We ran HSE06 hybrid DFT on triclinic C20H18B2N2O12 (P-1, no. 2) and found that its calculated VBM–CBM gap is 4.13 eV.
When hexagonal rubidium hexafluorotitanate(IV) (P63mc, no. 186) is calculated with HSE06 hybrid DFT, the calculated VBM–CBM gap is 7.26 eV.